Simulation summary

1. hexagonal Au2Pd3La3 (P-62m): DFT (r2SCAN) field gradient Vzz (La) -4.36 ×10²¹ V/m², field gradient's asymmetry (La) 0.24, quadrupole coupling size (La) 21.7 MHz, highest NQR line (La) 4.62 MHz, field gradient Vzz (Pd) -20.7 ×10²¹ V/m², field gradient's asymmetry (Pd) 0.55
2. rhombohedral Zn2Ba2I (R-3m): r2SCAN+rVV10 field gradient Vzz (Ba) -4.36 ×10²¹ V/m², field gradient's asymmetry (Ba) 0.00, quadrupole coupling size (Ba) 24.9 MHz, highest NQR line (Ba) 12.4 MHz, field gradient Vzz (Zn) 6.15 ×10²¹ V/m², field gradient's asymmetry (Zn) 0.00
3. orthorhombic MnNiCuS4 (Imma): DFT (r2SCAN) field gradient Vzz (Cu) -0.73 ×10²¹ V/m², field gradient's asymmetry (Cu) 0.70, quadrupole coupling size (Cu) 3.90 MHz, highest NQR line (Cu) 2.10 MHz, field gradient Vzz (Ni) 2.16 ×10²¹ V/m², field gradient's asymmetry (Ni) 0.70
4. C20H32Cl2CuN4O12 (P-1): r2SCAN+rVV10 field gradient Vzz (Cu) -19.7 ×10²¹ V/m², field gradient's asymmetry (Cu) 0.28, quadrupole coupling size (Cu) 105 MHz, highest NQR line (Cu) 53.0 MHz, field gradient Vzz (Cl) -2.27 ×10²¹ V/m², field gradient's asymmetry (Cl) 0.35
5. monoclinic RhBaGe (P21/c): DFT (r2SCAN) field gradient Vzz (Ba) -5.38 ×10²¹ V/m², field gradient's asymmetry (Ba) 0.20, quadrupole coupling size (Ba) 30.7 MHz, highest NQR line (Ba) 15.5 MHz, field gradient Vzz (Rh) 8.88 ×10²¹ V/m², field gradient's asymmetry (Rh) 0.35
6. orthorhombic YCeBa2O5 (Cmc21): r2SCAN+U field gradient Vzz (Y) 10.5 ×10²¹ V/m², field gradient's asymmetry (Y) 0.11
7. monoclinic ThAlTlS4 (P21/m): r2SCAN+rVV10 field gradient Vzz (Tl) 5.28 ×10²¹ V/m², field gradient's asymmetry (Tl) 0.62, field gradient Vzz (Al) -1.48 ×10²¹ V/m², field gradient's asymmetry (Al) 0.10, quadrupole coupling size (Al) 5.26 MHz, highest NQR line (Al) 1.57 MHz
8. CuGa2Te4 (P-42m): r2SCAN+rVV10 field gradient Vzz (Cu) -0.67 ×10²¹ V/m², field gradient's asymmetry (Cu) 0.00, quadrupole coupling size (Cu) 3.54 MHz, highest NQR line (Cu) 1.77 MHz, field gradient Vzz (Ga) -0.86 ×10²¹ V/m², field gradient's asymmetry (Ga) 0.10
9. monoclinic Ni3Ca2Sr2C5 (C2/m): DFT (r2SCAN) field gradient Vzz (Sr) -5.76 ×10²¹ V/m², field gradient's asymmetry (Sr) 0.99, quadrupole coupling size (Sr) 42.5 MHz, highest NQR line (Sr) 6.49 MHz, field gradient Vzz (Ca) -3.83 ×10²¹ V/m², field gradient's asymmetry (Ca) 0.57
10. orthorhombic Pt2Mg4LaSr (Amm2): DFT (r2SCAN) field gradient Vzz (Sr) 5.38 ×10²¹ V/m², field gradient's asymmetry (Sr) 0.94, quadrupole coupling size (Sr) 39.6 MHz, highest NQR line (Sr) 6.11 MHz, field gradient Vzz (La) 8.62 ×10²¹ V/m², field gradient's asymmetry (La) 0.36
11. monoclinic Au2Ca3Ba2 (C2/m): DFT (r2SCAN) field gradient Vzz (Ba) -8.28 ×10²¹ V/m², field gradient's asymmetry (Ba) 0.21, quadrupole coupling size (Ba) 47.2 MHz, highest NQR line (Ba) 23.8 MHz
12. rhombohedral Ga3Rh4Y (R-3m): DFT (r2SCAN) field gradient Vzz (Y) -2.78 ×10²¹ V/m², field gradient's asymmetry (Y) 0.00
13. monoclinic Nb2MnO6 (C2/m): r2SCAN+U field gradient Vzz (Mn) -6.83 ×10²¹ V/m², field gradient's asymmetry (Mn) 0.84, quadrupole coupling size (Mn) 54.5 MHz, highest NQR line (Mn) 14.8 MHz, field gradient Vzz (Nb) 6.14 ×10²¹ V/m², field gradient's asymmetry (Nb) 0.70
14. Ni2FeO2(BO3) (Pbam): r2SCAN+U field gradient Vzz (Fe) 5.43 ×10²¹ V/m², field gradient's asymmetry (Fe) 0.77, field gradient Vzz (B) 2.71 ×10²¹ V/m², field gradient's asymmetry (B) 0.08, quadrupole coupling size (B) 2.66 MHz, highest NQR line (B) 1.33 MHz
15. cubic CsBC3ClF9 (P213): DFT (r2SCAN) field gradient Vzz (Cs) 0.134 ×10²¹ V/m², field gradient's asymmetry (Cs) 0.00, quadrupole coupling size (Cs) 0.011 MHz, highest NQR line (Cs) 0.002 MHz, field gradient Vzz (B) 1.75 ×10²¹ V/m², field gradient's asymmetry (B) 0.00
16. triclinic Co2Ti3VP6O24 (P1): r2SCAN+U field gradient Vzz (V) -6.98 ×10²¹ V/m², field gradient's asymmetry (V) 0.97, quadrupole coupling size (V) 8.78 MHz, highest NQR line (V) 1.69 MHz
17. Rb2Pu2ZrTe6 (C2/m): r2SCAN+rVV10 field gradient Vzz (Rb) -2.98 ×10²¹ V/m², field gradient's asymmetry (Rb) 0.21, quadrupole coupling size (Rb) 9.61 MHz, highest NQR line (Rb) 4.84 MHz, field gradient Vzz (Zr) -1.24 ×10²¹ V/m², field gradient's asymmetry (Zr) 0.90
18. orthorhombic Ti2CaSrO6 (Pmc21): DFT (r2SCAN) field gradient Vzz (Sr) -4.30 ×10²¹ V/m², field gradient's asymmetry (Sr) 0.80, quadrupole coupling size (Sr) 31.7 MHz, highest NQR line (Sr) 5.00 MHz, field gradient Vzz (Ca) -1.30 ×10²¹ V/m², field gradient's asymmetry (Ca) 0.28
19. monoclinic NiCoTh2 (P21/m): DFT (r2SCAN) field gradient Vzz (Co) -4.98 ×10²¹ V/m², field gradient's asymmetry (Co) 0.63, quadrupole coupling size (Co) 50.6 MHz, highest NQR line (Co) 10.4 MHz, field gradient Vzz (Ni) 4.81 ×10²¹ V/m², field gradient's asymmetry (Ni) 0.72
20. triclinic PuMnAg2O6 (P-1): r2SCAN+U field gradient Vzz (Ag) 5.95 ×10²¹ V/m², field gradient's asymmetry (Ag) 0.73, field gradient Vzz (Mn) 1.29 ×10²¹ V/m², field gradient's asymmetry (Mn) 0.04, quadrupole coupling size (Mn) 10.3 MHz, highest NQR line (Mn) 3.08 MHz
21. orthorhombic ZnAu3Ni (Cmcm): DFT (r2SCAN) field gradient Vzz (Ni) -1.62 ×10²¹ V/m², field gradient's asymmetry (Ni) 0.11, quadrupole coupling size (Ni) 6.36 MHz, highest NQR line (Ni) 3.18 MHz, field gradient Vzz (Zn) -0.18 ×10²¹ V/m², field gradient's asymmetry (Zn) 0.70
22. monoclinic RhNbMnSe4 (Cm): DFT (r2SCAN) field gradient Vzz (Nb) 4.81 ×10²¹ V/m², field gradient's asymmetry (Nb) 0.64, quadrupole coupling size (Nb) 37.2 MHz, highest NQR line (Nb) 6.00 MHz
23. Ba2PdPt3Bi4 (P-4m2): r2SCAN+rVV10 field gradient Vzz (Ba) 1.15 ×10²¹ V/m², field gradient's asymmetry (Ba) 0.94, quadrupole coupling size (Ba) 6.54 MHz, highest NQR line (Ba) 3.72 MHz, field gradient Vzz (Pd) 0.86 ×10²¹ V/m², field gradient's asymmetry (Pd) 0.00
24. monoclinic CrPSe3 (P21/m): r2SCAN+rVV10 field gradient Vzz (Cr) 1.29 ×10²¹ V/m², field gradient's asymmetry (Cr) 0.81, quadrupole coupling size (Cr) 4.67 MHz, highest NQR line (Cr) 2.58 MHz